Simulation summary

## CrTiN2 (R-3m), (10-14) surface
r2SCAN results
workfunction: 3.2 eV

## V-phase Sc$_2$AlSi$_2$(211) slab
r2SCAN results
workfunction: 4.1 eV

## Ti6Ge2C (P-3m1), (01-12) surface
r2SCAN results
workfunction: 4.0 eV

## UNiAs$_2$(112) slab (P4/nmm)
r2SCAN results
workfunction: 4.0 eV

## Y$_5$Pb$_3$(10$\bar{1}$0) slab (P6$_3$/mcm)
r2SCAN results
workfunction: 4.4 eV

## Cu2Al3 (P-3m1), (10-10) surface
r2SCAN results
workfunction: 4.5 eV

## ZrCuGeAs (P4/nmm), (102) surface
r2SCAN results
workfunction: 4.1 eV

## PrPd2As2 (I4/mmm), (103) surface
r2SCAN results
workfunction: 4.0 eV

## BaSrPb$_6$(10$\bar{1}$1) slab (R$\bar{3}$m)
r2SCAN results
workfunction: 2.8 eV

## TiCuSiAs(113) slab (P4/nmm)
r2SCAN results
workfunction: 4.6 eV

## Hf3Ta2Ge3 (P63/mcm), (11-22) surface
r²SCAN+rVV10 results
workfunction: 4.0 eV

## BiCuOTe(102) slab (P4/nmm)
PBEsol results
workfunction: 4.1 eV

## antiperovskite Er$_3$AlC(210) slab
r2SCAN results
workfunction: 3.1 eV

## Fe$_2$Co$_3$(105) slab (I4/mmm)
r2SCAN results
workfunction: 4.9 eV

## BaMg$_5$Tl$_2$(010) slab (Immm)
r2SCAN results
workfunction: 3.4 eV

## YCu$_2$Si$_2$(101) slab (I4/mmm)
r2SCAN results
workfunction: 3.1 eV

## PrNi2Ge2 (I4/mmm), (105) surface, no spin
r2SCAN results
workfunction: 3.7 eV

## TiMo$_3$(112) slab (Immm)
r2SCAN results
workfunction: 4.6 eV

## EuOsSi$_2$(10$\bar{1}$) slab (P2$_1$/m)
r2SCAN results
workfunction: 2.8 eV

## YCu$_2$Ge$_2$(103) slab (I4/mmm)
r2SCAN results
workfunction: 4.1 eV

## YFe4Si2 (Pnnm), (130) surface
r2SCAN results
workfunction: 4.1 eV

## Ti5CuBi3 (P63/mcm), (0001) surface
r²SCAN+rVV10 results
workfunction: 3.5 eV

## ZrCuSi$_2$(112) slab (P4/nmm)
r2SCAN results
workfunction: 4.4 eV

## YCoSi$_2$(061) slab (Cmcm), treated as non-magnetic
r2SCAN results
workfunction: 4.0 eV